WF4(a) → WF3(a) + F(a) on the W(110) facet / rev-vdW-DF2 / stretched W-F bond length in the TS geometry (bond breaking): 2.48 angstrom / abs(ν_imag) at the TS, rigid slab: 225 cm^-1 / transition-state net Bader charge of the adsorbate: -1.33 e / change in forward activation energy on including zero-point energy: -0.02 eV
splitting of surface-bound WF into adsorbed tungsten and fluorine atoms on Si-terminated tetragonal WSi2(112) / rev-vdW-DF2 / stretched W-F bond length in the TS geometry (bond breaking): 2.10 angstrom / abs(ν_imag) at the TS, rigid slab: 164 cm^-1 / transition-state net Bader charge of the adsorbate: -0.51 e / change in forward activation energy on including zero-point energy: -0.02 eV